Li$_{5}$NaCl$_{6}$ (space group C2/m)
functional: LDA
electron effective mass m*: 0.46 m₀

ordered Zr$_{0.2}$Ti$_{0.8}$N (space group Immm), at 3 GPa
functional: GFN1-xTB (tight binding)
mean atomic volume: 9 Å³ per atom